InGaZnO4 (amorphous), one Ar atom, at one cell's bottleneck, in a ring of 3 Ga, 1 In, 1 Zn and 5 O atoms, centred 1.09 Å from the nearest atom of the undisturbed glass, closest contact Ar to O 2.53 Å, at the transition state by r²SCAN+rVV10 (remark: a learned potential made the glass; bonds of the glass change; a lower path may be missing; the top is approximate, as no saddle converged) => highest harmonic frequency of the guest (host atoms fixed) 280 cm^-1, ω_harm of the guest (2nd highest mode, fixed host) 210 cm^-1